Calculated properties

gaseous Cr(CO)4(N2)⁻, doublet, anion of: tetracarbonyl(dinitrogen)chromium by ωB97X-D3(BJ) => net Hirshfeld charge on the Cr atom 0.13 e, least positive Hirshfeld partial charge among the CO ligands -0.28 e, maximum Hirshfeld ligand charge q_max(CO) -0.23 e, Hirshfeld charge q(N₂) -0.13 e, Hirshfeld spin population on the Cr atom 0.39, min. Hirshfeld spin pop., single carbonyl ligand -0.01